1. In₂GaScN₄ (space group #6), using the In₂GaAlN₄ cell parameters: DFT-PBEsol calculated band gap 1.12 eV
2. InGa₂Al₂As₅ (space group #8), [010] axis strained uniaxially by -1%: DFT-PBEsol calculated lowest direct bandgap 0.506 eV
3. 6H-ZnS: DFT-PBEsol unit-cell edge length a 3.784 Å, c lattice constant 18.56 Å, volumetric mass density 4.218 g cm⁻³, mean nearest-neighbour distance 2.318 Å [measured: a = 3.82, c = 18.72 Å (6H), density = 4.099 g/cm³ (6H)]
4. RuAl (space group #221), using the NiAl cell parameters: PBE+SOC (remark: doubtful) average Fermi velocity 6.640 10⁵ m/s